Calculated properties

compound & space group & theory & maximum atom-resolved spin moment [μB] \\
\hline
tetragonal Ba₃V₂O₅F₂ & I4/mmm & PBE+U & 1.820 \\
cubic Ga₂V₂O₇ & Fd3̄m & DFT (r2SCAN) & 0.900 \\